LAK on r²SCAN geometries run on non-crystalline InGaZnO₄, Zn atom (bonded to 4 O at 1.94 to 1.99 Å), quenched, defect-free, sample ID 7 (remark: such values missed their lab check; a learned potential made the glass) finished: nuclear quadrupole coupling constant C_Q of ⁶⁷Zn = 17.7 MHz